First-principles data

formula; space group; functional; result
BiGa3O6; C2/m; r2SCAN+rVV10; "density 6.67 g/cm³; energy above competing phases 26 meV/atom; cohesive energy 4.81 eV/atom"
Bi2Cu2O5; R-3m, No. 166; r2SCAN+rVV10; "density 8.52 g/cm³; energy above competing phases 276 meV/atom; cohesive energy 3.91 eV/atom; states at Fermi level 0.16 per eV per atom"